First-principles data

r²SCAN+rVV10 gives KSiC11NF6 in Pm a heat of formation of -1.29 eV atom⁻¹.
r²SCAN+U+rVV10 gives Bi<sub>2</sub>Fe<sub>2</sub>O<sub>5</sub> in P-3 a heat of formation of -1.38 eV atom⁻¹.
DFT (r2SCAN) predicts that BaWCu<sub>2</sub> in Pmma has a heat of formation of 0.08 eV atom⁻¹.
DFT (r2SCAN) gives VSi<sub>6</sub>C<sub>6</sub>HS<sub>2</sub> in P3m1 a heat of formation of -0.39 eV atom⁻¹.